Computed values

compound, space group, case, method, remark, result
AuCu5(10-10) slab, #189, d_slab = 15.6 Å, PBEsol, doubtful, N(E) within ~0.2 eV of EF 0.315 states/eV per atom
Y2MnSi2, C2/m, -, PBEsol+DMFT, -, largest local d moment surviving at long times in the paramagnet 2.015 Bohr magnetons; highest instantaneous on-site magnetic moment of the d electrons 2.712 Bohr magnetons
MgTi2O4, #141, -, PBEsol, -, N(E) within ~0.4 eV of EF 0.571 states/eV per atom; max. atomic spin moment ms 0.000 Bohr magnetons
mullite-type Bi2Al4O9, -, "zinc dopant on an aluminum site (ZnAl) (6-fold site), 1 in every 8 substituted", SevenNet-l3i5 (machine-learned potential), -, substitutional energy 5.64 eV